First-principles data

At the DD-r2SCAN + one-dimensional multiphonon theory with HSE06 coupling level, a gallium vacancy defect neighboring a fluorine atom occupying an oxygen lattice site in β-Ga2O3 (on the Ga site with 4 O neighbours at a mean 1.84 Å and the O site with 3 Ga neighbours at a mean 1.91 Å, net spin 1 μB at charge -1 and 0 μB at charge -2, in a metastable form at charge -2) (remark: such values missed their lab check badly, and real capture can be far faster) shows an electron-capture cross section of the -1 charge state at 300 K, direct multiphonon process of 8.1e-20 cm².

At the HSE06 on r2SCAN geometries level, the 102 O atoms in amorphous Ga-Zn mixed oxide with a molar Ga-to-Zn ratio of 5:1 (defect-free, quenched sample 5) (remark: such values missed their lab check; a learned potential made the glass) shows an all-site mean magnitude of C_Q (e²qQ/h) for ¹⁷O of 5.17 MHz, a mean abs(C_Q) of ¹⁷O (89 sites, O–metal CN = 3) of 5.45 MHz and a mean abs(C_Q) of ¹⁷O (11 sites, O–metal CN = 4) of 2.96 MHz.

According to ωB97M-V//ωB97X-D3(BJ), the gas-phase ion-pair formation e⁻ + SeCl(NiPr2) → Se(NiPr2)⁺ + Cl⁻ + e⁻ (remark: not checked against measurements) has a thermochemical threshold Eth(0 K) of 6.28 eV.

At the ωB97X-D3(BJ) level, the gas-phase TS for protolytic formation of W(CH3O)3Br2 from W(CH3O)2Br3 and CH3OH with release of HBr (doublet path) shows a modulus of the imaginary frequency ω‡ of 40 1/cm, a Hirshfeld charge of the first reactant fragment of 0.06 e and a net spin population on the first reactant fragment of 0.92.

According to r2SCAN+rVV10 on rescaled rev-vdW-DF2 geometries, Mo(100) with one top-layer Mo atom replaced by Nb (remark: the same calculation in rev-vdW-DF2 missed its lab check on pure metals; a whole plane shifted sideways, so it may depend on the slab's size) has a reaction energy ΔE for host + Nb(s) → Nb-substituted host + Mo(s) of -0.56 eV and a segregation energy relative to the equivalent site 4.6 Å below the surface (negative if this site is favored) of -0.34 eV.

At the DD-PBE0 on HSE06 geometries level, an interstitial fluorine atom neighboring a titanium atom occupying a zirconium lattice site in monoclinic ZrO2 (P21/c) (charge -2, spin 1/2, about C1 symmetry, nucleus: Zr with 7 O at 2.08 to 2.25 Å, 3.39 Å from the atom with the most spin) (remark: not checked against measurements) shows a ⁹¹Zr quadrupole coupling constant CQ of -23.5 MHz.

According to r2SCAN+rVV10, Pca2₁ Hf0.5Zr0.5O2 with 12.5% Ho on cation sites, compensated by vacancies on 3.12% of O sites (stress-free, one quasi-random Hf14Zr14Ho4O62 cell) (remark: not checked against measurements) has an a-axis lattice parameter of 5.256 angstrom, a b-axis lattice constant of 5.078 angstrom and a unit-cell parameter c of 5.125 angstrom.

According to PBEsol on HSE06 geometries, a manganese atom occupying a hafnium lattice site in ordered Hf0.5Zr0.5O2 (Pc) (polar orthorhombic phase, Hf and Zr in alternate (001) planes, charge +1, spin 2, about C1 symmetry, nucleus: O with 1 Mn at 1.87 Å and 2 Zr at 2.07 to 2.22 Å, 1.87 Å from the atom with the most spin) (remark: a state with opposed spins is lower; the ground state is unsure) has a ¹⁷O isotropic hyperfine coupling constant of -1.13 MHz, an axial component of the ¹⁷O hyperfine tensor, (A∥ − A_iso)/2 of 2.61 MHz, an oxygen-17 quadrupole coupling constant (QCC) of -4.07 MHz and a spin-up minus spin-down electron count in the atom's Voronoi cell of 0.056 electrons.

At the PW6B95-D3(BJ)//ωB97X-D3(BJ) level, the formation of Zn(CH2)(CH3) and HCl from Zn(CH3)2 and a free Cl atom via gas-phase abstraction shows an enthalpy change of the reaction at 298 K of -10.0 kJ mol⁻¹.

According to PBEsol ΔSCF on HSE06 geometries, an added O atom (bonded to 1 O at 1.44 Å, 1 Si at 1.74 Å and 1 Hf at 2.18 Å; 0.3 Å into the amorphous HfO2 from the interface) at interstitial O (charge 0; 0.3 Å into the amorphous HfO2 from the interface) in a stack of amorphous HfO2 on amorphous SiO2 (remark: atoms' shifts narrowly missed their lab check; one small model of the interface; a lower structure may be missing; a final state kept from drawing electrons into an empty level) has an O 1s binding energy shift relative to the average inside the defect-free amorphous HfO2 of 3.13 eV, an O 1s ΔBE (initial-state part, ref. mean BE inside a-HfO2 without the defect) of 2.64 eV and a final-state contribution to the O 1s core-level shift relative to the mean line inside defect-free amorphous HfO2 of 0.49 eV.

According to RPBE//rev-vdW-DF2, I atom transfer from adsorbed AlI4 to the Al-terminated Al3Ti(110) surface, leaving AlI3* (remark: a pose with a barely broken bond is lower) has an Ea from the adsorbed reactant of 0.56 eV.

According to PBEsol on HSE06 geometries, a zirconium atom occupying a silicon lattice site neighboring a zirconium atom occupying a silicon lattice site in quartz (SiO2) (P3221) (charge -1, spin 1/2, about C1 symmetry, nucleus: O with 2 Zr at 1.93 to 1.98 Å, 1.98 Å from the atom with the most spin) (remark: a lower, rearranged state exists) has a ¹⁷O isotropic hyperfine coupling constant of -0.78 MHz, an axial component of the ¹⁷O hyperfine tensor, (A∥ − A_iso)/2 of -8.60 MHz and a spin-up minus spin-down electron count in the atom's Voronoi cell of 0.077 electrons.

According to r2SCAN, a sodium atom occupying a gallium lattice site in ordered Ga0.25Al0.75P (P-43m) (an ordered alloy) (remark: the spin is unsure) has an unpaired-electron count n_unp at a net charge of +1 of 3, an unpaired-electron count n_unp at a net charge of 0 of 2, an unpaired-electron count n_unp at a net charge of -1 of 1, an unpaired-electron count n_unp at a net charge of -2 of 0.0, a Na site-projected magnetic moment inside the PAW augmentation sphere, defect charge +1 of 0.02 μB and a Na site-projected magnetic moment inside the PAW augmentation sphere, defect charge 0 of 0.02 μB.

According to rev-vdW-DF2, an ordered monolayer of the alkyne C10H18 (R-C≡CH → RCC* + ½ H2, R = octyl) on bare NiAl(110) (4.33 molecules per nm², 1 per cell) has a number of tail bonds in the gauche conformation of 0 per cell, a mean number of surface anchoring bonds of 6 per molecule, an average C–Al bond length (molecule–surface) of 2.05 angstrom and an average C–Ni bond length (molecule–surface) of 2.10 angstrom.

According to LAK on r2SCAN geometries, an O atom (bonded to 1 Ga and 2 Zn; 3.47 Å from the defect) at an O vacancy (charge +2; the missing O was bonded to 1 Ga and 3 Zn; nearest metals Zn at 2.5 Å, Zn at 2.7 Å, Zn at 2.8 Å, Zn at 2.9 Å and Ga at 3.0 Å) in amorphous Ga-Zn oxide (Ga:Zn = 1:2) (remark: such values missed their lab check; a learned potential made the glass; includes a lasting rearrangement of the glass) has a ¹⁷O quadrupole coupling constant (C_Q) of 4.58 MHz.

According to r2SCAN+rVV10, rhodium (111) surface, bare before adsorption, with 1.3 × 10¹⁴ N atoms/cm² adsorbed (0.75 nm² cell) (remark: its electronic state is in doubt; r2SCAN+rVV10's magnetism here may be an artefact) has a number of severed backbonds in the slab cell of 0.

At the r2SCAN+rVV10 level, a Br atom (bonded to Hf; one of 4 alike) of intact adsorbed HfBr4 on a-Si2N2O whose surface holds 1.7 NH2, 3.4 OH and 3.4 NH per nm² (coverage 0.85 per nm²) (remark: one small patch, and a learned potential made the glass; the surface is metastable, as it has a lower form) shows a r(Br-Hf) of 2.51 angstrom and a z coordinate relative to the highest non-hydrogen atom of the slab without adsorbate of 3.1 angstrom.

At the finite-field PBEsol level, those unreacted O-H bonds that were held in place (4 per cell) around the step O-H* + Ru(EtCp)(dmpd) → O-Ru(EtCp)* + Hdmpd (dmpd = 2,4-dimethylpentadienyl) on hydroxylated m-HfO2(-111) surface (OH coverage: 2.3 nm⁻² terminal, 2.3 nm⁻² bridging) (1.3 nm² cell) (remark: not checked against measurements; the product may have lower forms; each bond is taken as a local mode) shows a combined infrared band strength of their stretches following the step, for polarisation normal to the surface of 61 km/mol.

At the PBEsol level, perovskite BaTiO3 with 2 Na for Ba and 1 O vacancy in 8 formula units (lowest arrangement found, stress-free, space group Pm) (remark: not checked against measurements) shows a lowest optical phonon frequency at q = 0 (39-atom cell, no non-analytic correction) of 57 1/cm and a maximum zone-center optical frequency ω_max for the 39-atom cell excluding LO-TO splitting of 835 1/cm.

At the HSE06 on r2SCAN geometries level, an O atom (bonded to 2 In, 1 Ga and 1 Zn at 1.89 to 2.23 Å) in amorphous In-Ga-Zn oxide (In:Ga:Zn = 4:1:1) (defect-free, quenched sample 7) (remark: such values missed their lab check; a learned potential made the glass) shows a ¹⁷O quadrupole coupling constant (C_Q) of -1.89 MHz.

At the rev-vdW-DF2 level, a bilayer of α-In2Se3-type Ga2Te3 (fourfold side down) midway between AbBcA BcCaB and AbBcA CaAbC stacking (sites lettered from the bottom, anions in capitals) (remark: not checked against measurements; rough, as the gap is nearly or fully closed; a layer's own planes slip at some shifts, so it may keep its form only by symmetry) shows an electrostatic potential difference (vacuum above minus vacuum below) of -819.6 mV.

At the transition-state theory with Eckart tunneling on PW6B95-D3(BJ)//ωB97X-D3(BJ) level, the gas-phase ligand exchange Al(C2H5)(CH3)Cl + Zn(C2H5)2 → Al(C2H5)2Cl + Zn(C2H5)(CH3) (remark: not checked against measurements; overstated, as the saddle lies below the reactants) shows a log10 k_HPL at 100 °C (k in cm³/molecule/s) of -9.8, a log10 k_HPL at 200 °C (k in cm³/molecule/s) of -10.1, a log10 k_HPL at 300 °C (k in cm³/molecule/s) of -10.9 and a log10 k_HPL at 400 °C (k in cm³/molecule/s) of -11.6.

At the PBEsol ΔSCF on r2SCAN+rVV10 geometries level, a C atom (in C4H10O2Sb; bonded to 3 H and C; one of 2 alike) of the adsorbed product of the step N-H* + Sb(OEt)3 → N-Sb(OEt)2* + EtOH on β-Si3N4(0001) surface with 6.0 NH2 and 6.0 NH groups per nm² (coverage 0.67 per nm²) (remark: not checked against measurements; the product may have lower forms; less sure, as electrons probably drifted into a level that the hole pulls down) shows a core-level C 1s binding-energy shift (relative to C bonded to 3 H and C in gaseous Sb(OEt)3) of -1.30 eV.

At the PBEsol + harmonic transition-state theory on rescaled r2SCAN geometries and vibrations level, H_i migration in Ta4N5 (I4/m) (no tunneling, in the slowest direction, nearly isotropic) (remark: not checked against measurements) shows a log10 diffusivity (m²/s, T = 100 °C) of -32.3, a log10 diffusivity (m²/s, T = 400 °C) of -20.4, a log10 diffusivity (m²/s, T = 800 °C) of -14.9, an activation energy for diffusion from the Arrhenius slope at 400 °C of 1.97 eV and a log₁₀ of the diffusivity prefactor in m²/s at 400 °C of -5.6.

At the ωB97M-V//ωB97X-D3(BJ) level, the gas-phase ion-pair formation e⁻ + PMe2(NiPr2) → PMe(NiPr2)⁺ + CH3⁻ + e⁻ (remark: not checked against measurements) shows a thermochemical threshold Eth(0 K) of 8.83 eV.

According to HSE06-D3(BJ) on r2SCAN+rVV10 geometries, a bilayer of H-WSeTe (Se-W-Te from the bottom) on H-WSeTe (Te-W-Se from the bottom) in AbA CbC stacking (sites lettered from the bottom, anions in capitals) (remark: not checked against measurements; sensitive to the layer spacing, which this method didn't relax) has a total energy relative to the AbA BaB configuration of 14.09 meV per unit cell.

According to r2SCAN, an O atom (bonded to 2 In and 1 Ga; 2.59 Å from the defect) at interstitial H (charge -1; as H on metal; nearest metals In at 1.8 Å, In at 2.2 Å, Ga at 3.0 Å, Zn at 3.6 Å and In at 3.7 Å) in amorphous InGaZnO_x (In/Ga/Zn molar ratio 3/2/1) (remark: such values missed their lab check; a learned potential made the glass; usually not the lowest form at this charge; includes a lasting rearrangement of the glass) has a ¹⁷O quadrupole coupling constant (C_Q) of 5.84 MHz and an EFG asymmetry parameter η of 0.63.

At the B3LYP-D4/C-PCM level, the first transition state for Si-O bond cleavage by F⁻ in the SiO2 cluster model SiF3-OSi(OH)3 in water (4 further explicit waters, etchant at 1 mol/L, associative path; at this point: Si-F forms) shows a Si–O_LG distance (LG: leaving group) of 1.577 angstrom, a modulus of the imaginary frequency ωi of 48 1/cm, an interatomic distance r(Si-F) for the developing bond of 2.693 angstrom and an entering group–reaction centre–leaving group angle of 79 degrees.

According to r2SCAN, F-43m BP with [Cd_B] = 2.7×10²¹ cm⁻³ (6.25% of B sites) (periodic array of neutral dopants, at the undoped r2SCAN lattice, no spin-orbit coupling) (remark: not checked against measurements) has a calculated Eg (undoped host) of 1.411 eV.

At the r2SCAN level, an O atom (bonded to 2 In and 1 Ga; 3.60 Å from the defect) at an O vacancy holding two H (charge +2; as one H on metal and a hydroxyl; the missing O was bonded to 1 In and 2 Ga; nearest metals Ga at 1.8 Å, In at 2.2 Å, Ga at 2.5 Å, Ga at 3.4 Å and Ga at 3.8 Å) in amorphous InGaZnO_x (In/Ga/Zn molar ratio 2/3/1) (remark: not checked against measurements; a learned potential made the glass; without the cell's charged background, about 0.2 eV higher per unit of positive charge; with the core hole its sign may differ) shows an initial-state ΔBE(O 1s) vs. the O mean in the defect-free film of -0.32 eV and a defect-induced initial-state shift in the O 1s binding energy of the same atom of 0.12 eV.

At the HSE06 (relaxed in HSE06) + transition-state theory with r2SCAN prefactors level, interstitial H in amorphous In-Zn oxide (In:Zn = 1:5) (150-atom sample no. 3) (remark: a learned potential made the glass; the activation energy is too high, to judge by measurements) shows a log10 of the diffusion pre-exponential factor D0 in cm²/s, charge state +1, 100 to 400 °C of -1.3.

At the r2SCAN+rVV10 level, Pca2₁ Hf0.5Zr0.5O2 with 3.12% Ba on cation sites, compensated by vacancies on 1.56% of O sites ((111) film at -1% biaxial strain, one quasi-random Zr16Hf15BaO63 cell) shows an average biaxial film stress σf (compressive negative) of -4.0 GPa.